DFT-HSE06 predicts that the F_O–V_Zn complex in wurtzite ZnO (space group P6₃mc, no. 186) (q = 0, S = 1/2, approximately C1 symmetry) has a N↑ − N↓ summed over all F atoms of 0.00 electrons, a N↑ − N↓ summed over all O atoms of 0.98 electrons and a N↑ − N↓ summed over all Zn atoms of 0.02 electrons.
DD-PBE0 on HSE06 geometries gives the Mg_Si–Fᵢ complex in alpha-quartz SiO₂ (q = -2, S = 1/2, approximately C1 symmetry) a N↑ − N↓ summed over all F atoms of 0.09 electrons, a N↑ − N↓ summed over all Mg atoms of 0.00 electrons, a N↑ − N↓ summed over all O atoms of 0.93 electrons and a N↑ − N↓ summed over all Si atoms of -0.02 electrons.
DFT-HSE06 gives a F_O center in hafnon (HfSiO₄) (0 charge state, S = 1/2, symmetry close to Cs) (remark: this charge is never the stable one) a N↑ − N↓ summed over all F atoms of 0.00 electrons, a N↑ − N↓ summed over all Hf atoms of 0.04 electrons, a N↑ − N↓ summed over all O atoms of 0.41 electrons and a N↑ − N↓ summed over all Si atoms of 0.55 electrons.
DD-PBE0 on HSE06 geometries predicts that the F_O–Li_Zn complex in monoclinic Ga1 In1 O4 Zn1 (space group P2/m, no. 10) (Ga and Zn arranged in ordered rows, +1 charge state, spin-1/2 center, at the O site bonded to 3 In and 1 Zn (average bond length 2.12 Å), point group close to Cs) has a N↑ − N↓ summed over all F atoms of 0.00 electrons, a N↑ − N↓ summed over all Ga atoms of -0.02 electrons, a N↑ − N↓ summed over all In atoms of 0.00 electrons, a N↑ − N↓ summed over all Li atoms of 0.00 electrons, a N↑ − N↓ summed over all O atoms of 1.01 electrons and a N↑ − N↓ summed over all Zn atoms of 0.01 electrons.
r2SCAN on HSE06 geometries predicts that the F_O–Fᵢ complex in bixbyite In₂O₃ (space group Ia3̄, no. 206) (q = +1, S = 1/2, approximately C1 symmetry) has a N↑ − N↓ summed over all F atoms of 0.03 electrons, a N↑ − N↓ summed over all In atoms of -0.02 electrons and a N↑ − N↓ summed over all O atoms of 0.99 electrons.
PBEsol on HSE06 geometries predicts that the Fᵢ–Hᵢ complex in wurtzite GaN (space group P6₃mc, no. 186) (q = +1, S = 1/2, approximately C1 symmetry) (remark: a lower, rearranged state exists) has a N↑ − N↓ summed over all F atoms of 0.11 electrons, a N↑ − N↓ summed over all Ga atoms of 0.01 electrons, a N↑ − N↓ summed over all H atoms of 0.04 electrons and a N↑ − N↓ summed over all N atoms of 0.84 electrons.
r2SCAN on HSE06 geometries gives Zn on Si's site next to interstitial F in diamond cubic Si (space group Fd-3m) (charge 0, spin 1/2, about Cs symmetry) a N↑ − N↓ summed over all F atoms of 0.02 electrons, a N↑ − N↓ summed over all Si atoms of 0.87 electrons and a N↑ − N↓ summed over all Zn atoms of 0.12 electrons.
DD-PBE0 on HSE06 geometries predicts that interstitial F next to interstitial H in monoclinic HfO2 (space group P21/c) (charge +1, spin 1/2, about C1 symmetry) has a N↑ − N↓ summed over all F atoms of 0.08 electrons, a N↑ − N↓ summed over all H atoms of 0.00 electrons, a N↑ − N↓ summed over all Hf atoms of -0.02 electrons and a N↑ − N↓ summed over all O atoms of 0.94 electrons.
PBEsol on HSE06 geometries gives a Fᵢ center in zinc-blende Si₀.₅Ge₀.₅ (chemically ordered alloy, defect charge 0, total spin 1/2, approximate point group Cs) (remark: this charge is never the stable one) a N↑ − N↓ summed over all F atoms of 0.03 electrons, a N↑ − N↓ summed over all Ge atoms of 0.53 electrons and a N↑ − N↓ summed over all Si atoms of 0.45 electrons.
PBEsol on HSE06 geometries predicts that the F_O–V_O complex in monoclinic ZrO₂ (q = 0, S = 1/2, 4-fold and 3-fold coordinated O sites with mean Zr–O distances of 2.21 and 2.09 Å, approximate C1 symmetry) has a N↑ − N↓ summed over all F atoms of 0.04 electrons, a N↑ − N↓ summed over all O atoms of 0.24 electrons and a N↑ − N↓ summed over all Zr atoms of 0.72 electrons.